Calculated properties

When the (001) surface of rock-salt MnO in Fm-3m (6.5 Å film) is calculated with PBEsol (remark: not the ground state), the WF is 3.18 eV.
We ran PET-OMat-S (machine-learned potential) on the (10-11) AgAl surface in R-3m (7.7 Å film) and found that its surface formation energy is 0.84 J m⁻².
We ran WC on a (001) slab of MgFe2O3 (about 13 Å thick) and found that its theoretical Eg is 0.00 eV.
When oxygen incorporated on the nitrogen sublattice (O_N) (5-fold site) in Mg3VN3 in Cmcm (1 in 12) is calculated with PBEsol (remark: doubtful: the moment doesn't fit the electron count, so bands are partly filled on this k-mesh), the net μ_spin per cell is 0.888 Bohr magnetons and the maximum site-projected spin moment is 0.570 Bohr magnetons.
When nickel incorporated on the gallium sublattice (NiGa) in AlGa3P4 in P-43m (1 in 12) is calculated with r2SCAN, the ΔE_sub is 1.88 eV.
When a (100) film of HfWNi4 (about 8 Å thick ({001} on the underlying tetragonal axes)) is calculated with LDA, the DOS within ~0.2 eV of EF is 0.906 states/eV per atom.
When tin incorporated on the gallium sublattice (SnGa) (site 1 of 3) in Ta3Nb3Ga4 in Amm2 (25% Sn) is calculated with PBE, the DOS within ~0.4 eV of EF is 0.402 states/eV per atom.
When YHg in Pm-3m is calculated with LDA, the DOS within ~0.4 eV of EF is 0.959 states/eV per atom.
We ran PBE on the (11-20) CdGePAs surface in R3m (8.1 Å film) and found that its theoretical min. direct gap is 0.380 eV.
When a sheet of Sn2NBr in Pmn21 (2 layers) is calculated with revPBE+D3(BJ), the ionisation energy is 5.42 eV.
When Mg2Zn2S3Te in Amm2 is calculated with r2SCAN, the V/N is 23.3 Å^3/atom.
We ran RPBE on CuInTe2 in P3m1 (remark: doubtful: it includes the strain energy of another functional's geometry) and found that its formation energy from the elements is -0.26 eV per atom. Experiment gives CuInTe2 (I-42d) a formation enthalpy of -107.1 kJ/mol.
When In2AlAs3 in Pm is calculated with PBEsol, the V/N is 26.2 Å^3/atom.
We ran LDA on MgCd4ZnSe5S in Pm and found that its conduction-band effective mass is 0.09 m0.
We ran PBEsol+D3(BJ) on SrCaF4 in R-3m (under -1.5% of biaxial strain in the (0001) plane ({111} on the underlying cubic axes)) and found that its theoretical largest Eg near the Fermi energy is 7.001 eV and its theoretical E_gap (HOMO-LUMO) is 7.001 eV.
We ran PBE on CaGaGeH in P3m1 and found that its theoretical Eg is 0.45 eV.